formula, space group, case, functional, result
Cd4Se3Te, Cm, +1.2% biaxial strain in the (100) plane, r²SCAN, longest distance from Se to its first shell of neighbours 2.706 Å; strain normal to the (100) plane -1.048 %
SnNiFe, #216, -, GGA-PBEsol, lowest optical phonon at the zone centre (negative if imaginary) 177.4 cm⁻¹